First-principles data

formula & symmetry & case & functional & result \\
\hline
cubic PbLa31 & #221 & - & DFT-r2SCAN & ρ 6.45 g/cm^3; crystal binding energy relative to isolated atoms 3.94 eV per atom; density of states at the Fermi level 1.64 per eV per atom \\
trigonal Hf2CaN3 & #164 & - & DFT-r2SCAN & ρ 9.75 g/cm^3; energy above the convex hull of competing phases -10 meV atom⁻¹; crystal binding energy relative to isolated atoms 6.72 eV per atom; density of states at the Fermi level 0.17 per eV per atom \\
monoclinic AgHC2O2 (101) & #14 & slab: large & the study of adsorption in HSE06+D4 (starting from r²SCAN+rVV10's structures) & E_ads of CO (HSE06+D4) -0.62 eV \\
K5Br4Cl & I4/m & - & r²SCAN+rVV10 & single-particle level of the hole polaron measured from the VBM 2.46 eV; self-trapping energy E_ST of a hole 0.77 eV; hole polaron migration barrier 0.298 eV \\
HfAl & Pnma & (010) surface & DFT-r2SCAN & surface energy γ 1.87 J m-2 \\
Co3P & I-4 & - & DFT-r2SCAN & ρ 8.11 g/cm^3; energy above the convex hull of competing phases 84 meV atom⁻¹; crystal binding energy relative to isolated atoms 4.65 eV per atom; density of states at the Fermi level 0.56 per eV per atom \\
trigonal Al2Cr3TiC2 & #156 & - & DFT-r2SCAN & theoretical E_g 0.00 eV \\
SnHf2N MAX phase & #194 & Bi as a dilute alloying solute & DFT-r2SCAN & Bi solution enthalpy 1.07 eV; enthalpy of solution of Bi at saturation 1.07 eV; change in crystal volume on incorporating a single bismuth impurity 1.9 Å³ \\
ZnMnTi2O6 & R3 & (0001) surface & r²SCAN+U & surface energy γ 0.81 J m-2 \\
tetragonal Sn2Hf3 & #127 & - & DFT-r2SCAN & K_0 121 GPa \\
monoclinic CuBSeS & #9 & - & DFT-r2SCAN & shear modulus 61 GPa; E 154 GPa \\
trigonal TiHf2C3 & #164 & - & DFT-r2SCAN & theoretical E_g 0.00 eV \\
rhombohedral Y2C3N6 & #167 & - & DFT-HSE06 & theoretical minimum direct band gap 5.33 eV \\
olivine-type Mg2SiS4 (100) & - & - & r²SCAN+rVV10 & ionization potential (IP) 6.76 eV \\
V2Si & I4/mcm & - & DFT-r2SCAN & V/N 13.1 Å³ per atom \\
orthorhombic Mg10SrLi2 (113) & #69 & - & DFT-r2SCAN & surface energy γ 0.71 J m-2 \\
cubic ordered CdTe0.25Se0.75 & #215 & - & an optimally tuned hybrid (PBE-based) & optimally tuned short-range exact-exchange fraction 32.8 %; quadratic spread of the Wannier function used to tune the functional 3.01 Å² \\
tetragonal ordered In0.5Al0.5Sb & #115 & - & r²SCAN+rVV10 & V/N 31.8 Å³ per atom \\
bastnäsite-type YCO3F & - & - & DFT-HSE06 & theoretical minimum direct band gap 6.70 eV; theoretical E_g^SOC 6.68 eV; ρ 4.43 g/cm^3; energy above the convex hull of competing phases 3 meV atom⁻¹ \\
monoclinic NbSc12Bi11O48 & #5 & - & r²SCANh & theoretical E_g^SOC 2.65 eV; ρ 6.88 g/cm^3; energy above the convex hull of competing phases 28 meV atom⁻¹ \\
SrMg2(PO4)2 & P-3 & - & DFT-HSE06 & theoretical E_g 6.68 eV \\
cinnabar HgTe (10-10) & - & - & band alignment (HSE06, as a correction to r²SCAN+rVV10) & HSE06 driving force for photocatalytic H₂ evolution at pH 7 -0.08 eV; HSE06 driving force for water oxidation at pH 7 -0.31 eV; min(HER margin, OER margin) at pH = 7 (HSE06, most stable surface) -0.31 eV \\
Ga2Se5 & C2/m & - & DD-RSH-CAM with spin-orbit coupling & theoretical E_g 1.87 eV \\
Sc6SiS5 & C2/m & - & DFT-r2SCAN & formation energy per atom -1.92 eV per atom \\
Hg4SeS3 & Pmn21 & (010) surface & r²SCAN+rVV10 & surface energy γ 0.31 J m-2 \\
triclinic Au7LaBa4F32 & #1 & - & DFT-HSE06 & theoretical E_g 4.33 eV \\
orthorhombic BaTe2O6 & #63 & - & DFT-PBEsol & V/N 14.7 Å³ per atom \\
orthorhombic GaCdON & #29 & Na_{Cd} & r²SCAN, against HSE06's band edges & acceptor ionization energy 0.87 eV; deepest defect level measured from the nearest band edge 0.78 eV; defect PL peak position 0.27 eV; classical capture barrier height in the configuration coordinate diagram 0.04 eV \\
orthorhombic Zr2Sr3O7 & #42 & - & DFT-HSE06 & V/N 14.9 Å³ per atom \\
hexagonal Pt3Pd2Nd & #191 & - & DFT-r2SCAN & shear modulus 71 GPa; E 189 GPa \\
tetragonal InSc (211) & #123 & - & r²SCAN+rVV10 & work function 3.79 eV \\
cubic Nb3HfC4 (100) & #221 & - & DFT-r2SCAN & surface energy γ 1.59 J m-2 \\